{"compound": "monoclinic (P21/c) HfO2 with Sr on 3.12% of the cation sites and compensating vacancies on 1.56% of the O sites", "system": "clamped to the polar phase's (001) plane at +1% biaxial strain, in its own lowest orientation, one quasi-random Hf31SrO63 cell", "method": "LDA", "remark": "not checked against measurements", "pseudocubic short-axis length [Å]": 5.032, "middle pseudocubic lattice parameter [Å]": 5.182, "length of the longest pseudocubic cell edge [Å]": 5.245}
{"compound": "clean Ru(0001) vs. amorphous SiO2 with 4.1 OH/nm²", "system": "initial uptake of TaCl5 after the inhibitor aniline (100 Pa; a layer with a one-molecule gap in each cell wherever it stays), partial pressure of the precursor: 10 Pa", "method": "transition-state theory on optB88-vdW//r2SCAN+rVV10 (no better than guessing on published processes)", "remark": "r2SCAN+rVV10 missed its lab check on sticking probabilities; first steps on ideal surfaces, not a film's selectivity; one patch of a glass that a learned potential made; the slab has a lower form; this approach missed its lab check on selectivity; uptake on Ru(0001) may be too high", "base-10 logarithm of the uptake rate on Ru(0001) relative to SiO2 at 250 °C": 0.0, "base-10 logarithm of the uptake rate on Ru(0001) relative to SiO2 at 400 °C": 0.1, "base-10 logarithm of the uptake rate on Ru(0001) relative to SiO2 at 550 °C": 0.2}
{"compound": "Mn at the fcc Cu Σ13(510)[001] STGB", "system": "substitutional at Cu site, 1.02 solute atoms/nm²", "method": "r2SCAN", "shortest Mn-Cu contact [Å]": 2.64, "net Bader charge of the Mn solute atom [e]": 0.83, "normal expansion relative to the clean grain boundary [Å]": 0.02, "Mn solute magnetic moment [Bohr magnetons]": 4.24}
{"compound": "diamond cubic silicon", "system": "Fe in an interstitial position (Fe_i), charge +1, spin 3/2, about C3v symmetry, nucleus: Si with 4 Si at 2.35 to 2.36 Å, 4.56 Å from the atom with the most spin, mean of 3 alike", "method": "PBEsol on HSE06 geometries", "remark": "the isotropic part lacks core polarization", "²⁹Si isotropic hyperfine coupling constant [MHz]": -2.85, "²⁹Si anisotropic HFCC A_aniso (A∥ = A_iso + 2A_aniso) [MHz]": -0.61}